Calculated properties

crystal & symmetry & system & functional & remark & result \\
\hline
Bi1 C1 Ga1 S1 & R3m & - & SevenNet-l3i5+D3(BJ) (machine-learned potential) & - & enthalpy of formation 0.23 eV per atom \\
Ge1 Li4 O2 S2 & Cmcm & - & PBE & - & highest phonon frequency at q = 0 for the cell used in the calculation 641.5 cm⁻¹ \\
ordered In0.5Ga0.5S & Pmn21 & (100) surface plane, slab thickness = 3.8 Å & WC & doubtful: it includes the strain energy of another functional's geometry & surface formation energy 0.25 J m⁻² \\
As1 Cd2 Mg1 P1 & P3m1 & (11-20) surface plane, slab thickness = 6.3 Å & revPBE & doubtful: it includes the strain energy of another functional's geometry & surface formation energy 0.44 J m⁻² \\